## a-InGaO (In:Ga = 1:2), Ga atom (bonded to 6 O; to 5 O without the defect; 2.49 Å from the defect) at interstitial H (charge -1; as a hydroxyl; nearest metals Ga at 2.5 Å, Ga at 2.5 Å, Ga at 2.5 Å, Ga at 2.6 Å and In at 2.8 Å)
r²SCAN results
remark: not checked against measurements; a learned potential made the glass; metals trap two of the electrons, and in HSE06 such forms are almost never as stable as charge +1; includes a lasting rearrangement of the glass; without the cell's charged background, about 0.2 eV higher per unit of positive charge; with the core hole its sign may differ
initial-state Ga 1s binding-energy shift (relative to its element's mean in the defect-free film): -0.49 eV
initial-state Ga 1s binding-energy shift (relative to the same atom without the defect): -0.14 eV

## a-GaZnO (Ga:Zn = 2:1), Ga atom (bonded to 4 O; 3.82 Å from the defect) at interstitial H (charge -1; as a hydroxyl; nearest metals Ga at 2.5 Å, Ga at 2.5 Å, Ga at 2.6 Å, Ga at 3.0 Å and Ga at 3.1 Å)
r²SCAN results
remark: not checked against measurements; a learned potential made the glass; metals trap two of the electrons; includes a lasting rearrangement of the glass; without the cell's charged background, about 0.2 eV higher per unit of positive charge; with the core hole its sign may differ
initial-state Ga 1s binding-energy shift (relative to its element's mean in the defect-free film): -0.13 eV
initial-state Ga 1s binding-energy shift (relative to the same atom without the defect): -0.21 eV

## a-GaZnO (Ga:Zn = 5:1), Ga atom (bonded to 4 O; 3.18 Å from the defect) at interstitial H (charge +1; as a hydroxyl; nearest metals Ga at 2.4 Å, Zn at 2.5 Å, Ga at 3.0 Å, Ga at 3.1 Å and Ga at 3.2 Å)
r²SCAN results
remark: not checked against measurements; a learned potential made the glass; without the cell's charged background, about 0.2 eV higher per unit of positive charge; with the core hole its sign may differ
initial-state Ga 1s binding-energy shift (relative to its element's mean in the defect-free film): 0.18 eV
initial-state Ga 1s binding-energy shift (relative to the same atom without the defect): 0.50 eV

## non-crystalline Ga₂O₃, Ga atom (bonded to 5 O; to 4 O without the defect; 2.80 Å from the defect) at interstitial H (charge -1; as a hydroxyl; nearest metals Ga at 2.3 Å, Ga at 2.5 Å, Ga at 2.7 Å, Ga at 2.8 Å and Ga at 3.0 Å)
r²SCAN results
remark: not checked against measurements; a learned potential made the glass; metals trap two of the electrons; includes a lasting rearrangement of the glass; without the cell's charged background, about 0.2 eV higher per unit of positive charge; with the core hole its sign may differ
initial-state Ga 1s binding-energy shift (relative to its element's mean in the defect-free film): -0.01 eV
initial-state Ga 1s binding-energy shift (relative to the same atom without the defect): 0.13 eV